First-principles data

Cu3 La3 P4(110) surface (No. 220) by DFT-PBEsol (remark: perhaps lowered by a distortion) → surface formation energy 1.03 J/m2